WS2 (space group Pa-3, No. 205) by LDA (VWN) (remark: doubtful: it includes the strain energy of another functional's geometry) → ΔE relative to 2H 652.4 meV/atom